First-principles data

* monoclinic In3Al3Se2Te4 [Cm, no. 8]: HSE06+D3 shortest Al–X distance (X in the first shell) 2.497 Å, longest center-to-vertex distance in the Al coordination polyhedron 2.726 Å
* monoclinic AlNi2Cu5 [C2/m, no. 12]: r²SCAN shortest Al–X distance (X in the first shell) 2.481 Å, longest center-to-vertex distance in the Al coordination polyhedron 2.567 Å
* Zn2GaAl [C2/m]: r²SCAN shortest Al–X distance (X in the first shell) 2.737 Å, longest center-to-vertex distance in the Al coordination polyhedron 2.839 Å
* monoclinic Lu2AlNbO7 [Cm, no. 8]: r²SCAN shortest Al–X distance (X in the first shell) 1.775 Å, longest center-to-vertex distance in the Al coordination polyhedron 1.807 Å
* monoclinic ordered Al0.75Ga0.25O [C2, no. 5]: HSE06 shortest Al–X distance (X in the first shell) 1.851 Å, longest center-to-vertex distance in the Al coordination polyhedron 1.997 Å